r²SCAN run on RbC8 [Fddd] finished: bulk modulus = 105 GPa
r2SCAN+U shifted to the HSE06 gap run on CuCoS₂O₈ [P2₁/c] finished: refractive index at long wavelengths = 1.75, electronic permittivity = 3.06, refractive index at 589 nm = 1.79, birefringence at long wavelengths = 0.093, birefringence at 589 nm = 0.128, Abbe number = 20
r²SCAN run on RhSc₃S₆ [R3̄] finished: volume = 20 Å³ per atom
r²SCAN run on MnNi2Zn2 [C2/m] finished: log moment slope with log volume = 0.53, hydrostatic bulk modulus = 146 GPa
r²SCAN run on Ga₃MgCa [I4̄m2] finished: electrons per atom (filled shells, Ga 4s) = 1.2, band centre from the Fermi level (filled shells, Ga 4s) = -6.86 eV, electrons per atom (filled shells, Ga 4p) = 2.7, band centre from the Fermi level (filled shells, Ga 4p) = -2.95 eV
r2SCAN+rVV10 run on K₅PPo [P4/mmm] finished: mean Bader basin volume (K) = 25.5 Å³, mean Bader basin volume (P) = 59.8 Å³, mean Bader basin volume (Po) = 74.0 Å³
r²SCAN run on GeF₃ [R3̄] finished: elastic constant (C11) = 38.2 GPa, elastic constant (C12) = -1.6 GPa, elastic constant (C13) = 19.8 GPa, elastic constant (C33) = 54.4 GPa, elastic constant (C44) = 31.6 GPa, elastic constant (C14) = -15.9 GPa
HSE06 run on Cs3RbAu2As2 [Pm] finished: calculated band gap = 1.4 eV